YAuZn (P63/mmc, hexagonal), 197Au Mössbauer spectrum by DFT (r2SCAN) -> ΔEQ(Au) 4.59 mm/s, main component Vzz of the EFG tensor at Au 43.3 ×10²¹ V/m², EFG asymmetry (Au) 0.00
Hf2Ag3Au (P4mm), 197Au Mössbauer spectrum by DFT (r2SCAN) -> ΔEQ(Au) -0.72 mm/s, main component Vzz of the EFG tensor at Au -6.80 ×10²¹ V/m², EFG asymmetry (Au) 0.00
Tl2AuF8 (C2/m, monoclinic), 197Au Mössbauer spectrum by DFT (r2SCAN) -> ΔEQ(Au) -0.53 mm/s, main component Vzz of the EFG tensor at Au -4.38 ×10²¹ V/m², EFG asymmetry (Au) 0.93
Ca8PdAu2 (C2/m, monoclinic), 197Au Mössbauer spectrum by DFT (r2SCAN) -> ΔEQ(Au) 0.33 mm/s, main component Vzz of the EFG tensor at Au 3.06 ×10²¹ V/m², EFG asymmetry (Au) 0.24
SrZrTiIr2 (I-4m2), 193Ir Mössbauer spectrum by DFT (r2SCAN) -> ΔEQ(Ir) -4.80 mm/s, main component Vzz of the EFG tensor at Ir -30.9 ×10²¹ V/m², EFG asymmetry (Ir) 0.18
Zr2MoIr (P4/mmm), 193Ir Mössbauer spectrum by DFT (r2SCAN) -> ΔEQ(Ir) 4.07 mm/s, main component Vzz of the EFG tensor at Ir 26.4 ×10²¹ V/m², EFG asymmetry (Ir) 0.00
RbAuPSe2S (C2/m, monoclinic), 197Au Mössbauer spectrum by r²SCAN+rVV10 -> ΔEQ(Au) -5.11 mm/s, main component Vzz of the EFG tensor at Au -48.1 ×10²¹ V/m², EFG asymmetry (Au) 0.05
Mo2Rh9Ir (P-1, triclinic), 193Ir Mössbauer spectrum by DFT (r2SCAN) -> ΔEQ(Ir) 0.38 mm/s, main component Vzz of the EFG tensor at Ir 2.47 ×10²¹ V/m², EFG asymmetry (Ir) 0.19
Ba3AcIr2O9 (P63/mmc, hexagonal), 193Ir Mössbauer spectrum by DFT (r2SCAN) -> ΔEQ(Ir) 4.75 mm/s, main component Vzz of the EFG tensor at Ir 30.8 ×10²¹ V/m², EFG asymmetry (Ir) 0.00
MgAg14Au (Amm2), 197Au Mössbauer spectrum by DFT (r2SCAN) -> ΔEQ(Au) 0.78 mm/s, main component Vzz of the EFG tensor at Au 7.35 ×10²¹ V/m², EFG asymmetry (Au) 0.05
IrAu3Zn4 (P4/mmm, tetragonal), 193Ir Mössbauer spectrum by DFT (r2SCAN) -> ΔEQ(Ir) 0.98 mm/s, main component Vzz of the EFG tensor at Ir 6.37 ×10²¹ V/m², EFG asymmetry (Ir) 0.00
Ca2IrCu2 (C2/c, monoclinic), 193Ir Mössbauer spectrum by DFT (r2SCAN) -> ΔEQ(Ir) -2.27 mm/s, main component Vzz of the EFG tensor at Ir -14.7 ×10²¹ V/m², EFG asymmetry (Ir) 0.07
La2AgAuSi2 (P-6m2), 197Au Mössbauer spectrum by DFT (r2SCAN) -> ΔEQ(Au) 5.13 mm/s, main component Vzz of the EFG tensor at Au 48.4 ×10²¹ V/m², EFG asymmetry (Au) 0.00
Ta2Mn2Ir2GaAl (P-4m2, tetragonal), 193Ir Mössbauer spectrum by DFT (r2SCAN) -> ΔEQ(Ir) -0.44 mm/s, main component Vzz of the EFG tensor at Ir -2.51 ×10²¹ V/m², EFG asymmetry (Ir) 0.93
Cu5AuGa2 (I4/mmm, tetragonal), 197Au Mössbauer spectrum by DFT (r2SCAN) -> ΔEQ(Au) -1.14 mm/s, main component Vzz of the EFG tensor at Au -10.7 ×10²¹ V/m², EFG asymmetry (Au) 0.00
CaMnIrSi2 (I-4m2, tetragonal), 193Ir Mössbauer spectrum by DFT (r2SCAN) -> ΔEQ(Ir) 0.66 mm/s, main component Vzz of the EFG tensor at Ir 4.26 ×10²¹ V/m², EFG asymmetry (Ir) 0.00